| crystal | space group | case | functional | mean distance to the closest neighbouring atom [angstrom] | film thickness t from the outermost nuclear positions [angstrom] | minimum distance between any two atoms [angstrom] |
|---|---|---|---|---|---|---|
| HgSn3SbP | P21/m | (010) surface, 6.0 Å film | DFT-PBEsol | 2.764 | 4.954 | 2.578 |
| InAlSbAs | P3m1 | (11-20) surface, 17.3 Å film | DFT-HSE06 | 2.549 | 15.74 | 2.404 |